First-principles data

Crystal  System  Method  Remark  Quadrupole coupling C_Q of ⁶⁷Zn [MHz]  Field-gradient asymmetry η
a-InGaZnO (In:Ga:Zn = 5:1:6)  Zn atom (bonded to 4 O; 3.28 Å from the defect) at an O vacancy holding one H (charge -1; as H on metal; the missing O was bonded to 4 Zn; nearest metals Zn at 1.8 Å, Zn at 1.9 Å, Zn at 2.1 Å, Zn at 2.1 Å and Ga at 3.5 Å)  r2SCAN  such values missed their lab check; a learned potential made the glass; it may ionize in a larger cell; metals trap two of the electrons, and in HSE06 such forms are almost never as stable as charge +1  20.9  0.17